When Sn₂NpMnS₅ (Cmc2₁) is calculated with r²SCAN+rVV10, the shortest Mn–S bond length is 2.35 Å, the shortest Sn–S bond length is 2.63 Å and the shortest Np–S bond length is 2.68 Å.
We ran r²SCAN+U on CuMg₂P₂O₈ (P1̄) and found that its formation enthalpy is -2.56 eV atom⁻¹.
We ran r²SCAN+rVV10 on K5Mn2S6 (C2/c) and found that its net magnetization is 0.00 μ_B/atom.
We ran r²SCAN+rVV10 on IrAgTe₄ (P2/m) (remark: metallic, and in good metals electrons carry most of the heat) and found that its B/G ratio is 1.52, its vl is 3.16 km s⁻¹, its transverse acoustic velocity is 1.87 km s⁻¹, its average acoustic velocity is 2.07 km s⁻¹, its Debye temperature TD is 207 K and its κph,min is 0.43 W m-1 K-1.
When Pt₄Y₂Ge₃Si (P4̄m2) is calculated with DFT-r2SCAN, the reflectivity for light of wavelength 450 nm is 38 %, the reflectivity for light of wavelength 550 nm is 48 %, the reflectivity for light of wavelength 633 nm is 48 % and the reflectivity for light of wavelength 650 nm is 49 %.
When Fe₂TiB₄ (Immm) is calculated with DFT-r2SCAN, the bulk modulus K is 216 GPa.
When Ag₂O₅Se (Pnnm) is calculated with DFT-r2SCAN, the electric field gradient Vzz at Se is 7.14 ×10²¹ V/m² and the η of the EFG at Se is 0.46.
We ran DFT-r2SCAN on Pb₃Sr₂ (P4/mbm) and found that its width of the hyperbolic region is 0.00 eV and its average imaginary part of the interband relative permittivity (800–2500 nm) is 22.
We ran DFT-r2SCAN on RhCu₆F₁₂ (R3̄) and found that its Cu magnetic moment is 0.43 Bohr magnetons and its Rh magnetic moment is -0.05 Bohr magnetons.
When PuCdMg₂O₆ (R3) is calculated with r²SCAN+U, the number of electrons in occupied 2p states per O atom is 4.9 and the occupied O 2p band center relative to the valence band maximum is -2.59 eV.
When CrB6H16 (P-1) is calculated with r²SCAN+rVV10, the opposite-spin valence band edge below the VBM is 2.36 eV and the spin splitting between the conduction band edges is 0.42 eV.
We ran DFT-r2SCAN on PaOS (P4/nmm) and found that its absolute local spin moment on Pa including SOC is 0.50 Bohr magnetons.